| formula | space group | lab value | method | remark | result |
|---|---|---|---|---|---|
| LaTe (100)/BaAgP (10-10) Schottky contact | - | - | r2SCAN+rVV10 with HSE06 band edges | this method failed a lab check: a barrier's change between two metals on one substrate | n-SBH 0.406 eV; p-SBH 0.329 eV |
| Rb₂S₅ (001)/BaMg₂Bi₂ (10-11) | - | - | r2SCAN+rVV10 with HSE06 band edges | - | ΔE_v (film relative to the substrate) -2.47 eV; ΔE_c (film relative to the substrate) -0.283 eV |
| CaMoO₄ (112)/Ag₃AsS₄ (010) | - | - | r2SCAN+rVV10 with HSE06 band edges | - | ΔE_v (film relative to the substrate) -2.27 eV; ΔE_c (film relative to the substrate) 0.965 eV |
| Ir₃Mo–SiO₂ interface | - | - | r2SCAN meta-GGA | a learned potential made the glass | effective work function 4.71 eV; electrode work function (WF) after interface cleavage 4.81 eV; rigid work of separation 0.969 J/m^2 |
| WN (0001)/ScAlN₂ (100) [wurtzite (11-20)] interface | - | - | r2SCAN+rVV10 | - | minimum atom–atom distance between film and substrate 1.96 angstrom; interface dipole potential 0.716 eV |
| P6/mmm ThIr5(10-10) on P-3m1 Ge2Sb2Te5(0001) | - | - | r2SCAN+rVV10 | - | minimum atom–atom distance between film and substrate 2.62 angstrom; interface dipole potential -0.834 eV |
| Cmcm CrB(010) on Pmn21 Te2SO7(010) | - | - | r2SCAN+rVV10 | - | minimum atom–atom distance between film and substrate 1.93 angstrom; interface dipole potential -4.13 eV |
| GaAs (111)B/InP (111)A, coincidence cell 3 | - | the interface of InP with GaAs: conduction band offset = 0.43 eV (in size) | r2SCAN+rVV10 with HSE06 band edges | - | ΔE_v (film relative to the substrate) 0.437 eV; ΔE_c (film relative to the substrate) 0.360 eV |
| P63/mmc CaIn2P2(0001) on P63/mmc WS2(0001) | - | - | r2SCAN+rVV10 | - | work of interfacial separation 0.416 J/m^2; minimum atom–atom distance between film and substrate 2.87 angstrom; interface dipole potential -0.394 eV |
| ZrTa₂N | No. 129 | - | r2SCAN meta-GGA | - | net spin moment 0.0 Bohr magnetons per atom |
| Pm-3m MgAg(110) on Pnma LaLuO3(100) | - | - | r2SCAN+rVV10 with HSE06 band edges | this method failed a lab check: a barrier's change between two metals on one substrate | n-SBH 2.22 eV; p-SBH 4.34 eV |
| Bi (0001)/KTaO₃ (110) (cubic perovskite structure) stack | - | - | r2SCAN+rVV10 | - | film–substrate separation 2.56 angstrom |
| V (111)/hexagonal MoS₂ (0001) interface | - | - | r2SCAN+rVV10 | this method failed a lab check: work of separation | work of interfacial separation 2.20 J/m^2 |
| Hf₂GaC | No. 194 | - | r2SCAN meta-GGA | - | mean atomic volume 16 Å³/atom |
| ZrS (001)/SrCN₂ (01-12) interface, coincidence cell 2 | - | - | r2SCAN+rVV10 | this method failed a lab check: work of separation | work of interfacial separation 0.556 J/m^2 |
| CdSe/MgTe on Zn0.5Cd0.5Te(001) | - | - | HSE06 + spin-orbit coupling | - | ΔE_c (second layer relative to the first layer) 1.81 eV; ΔE_v (first layer relative to the second layer) -0.0382 eV; computed energy gap of the first layer 1.25 eV; computed energy gap of the second layer 3.02 eV |